With r2SCAN, we obtain for monoclinic LaCoCu [P2_1/c] a V/N of 19.1 Å³ per atom.
Calculations on tetragonal Ti3FeNi2 [P4/mmm] with r2SCAN yield a V/N of 13.3 Å³ per atom.
Calculations on monoclinic C14H14I2N2O2Pt [P2_1/c] with r²SCAN+rVV10 yield a V/N of 11.5 Å³ per atom.
With r²SCAN+rVV10, we obtain for rhombohedral C12H9O3PSe [R3c] a V/N of 11.1 Å³ per atom.
With r2SCAN, we obtain for hexagonal Ta2MnAl3 [P6_3/mmc] a V/N of 15.2 Å³ per atom.
With r2SCAN, we obtain for cubic Sr3Ni4Sn4 [I-43m] a V/N of 22.4 Å³ per atom.
With r²SCAN+U+rVV10, we obtain for monoclinic Ag3MnBr7 [Cm] a V/N of 29.5 Å³ per atom.
With r²SCAN+rVV10, we obtain for monoclinic Ca2PbMgTe4 [P2/m] a V/N of 31.3 Å³ per atom.
Calculations on orthorhombic MnAs3O9 [C222_1] with r²SCAN+U yield a V/N of 12.4 Å³ per atom.
Calculations on cubic NbCo4Pt [F-43m] with r2SCAN yield a V/N of 12.6 Å³ per atom.
With r2SCAN, we obtain for Sr2AuGa [Amm2] a V/N of 30.4 Å³ per atom.
With r2SCAN, we obtain for cubic TiNiIrGa [F-43m] a V/N of 13.6 Å³ per atom.